Calculations on HfCrSb2 (P-3m1) (+2% biaxial strain in the (0001) plane) with LDA yield a magnetic moment of 0.00 μ_B/atom.
With PBEsol, we obtain for FeIr3Ni3Ge (P4mm) (remark: not the ground state) a volume of 12.4 Å^3/atom.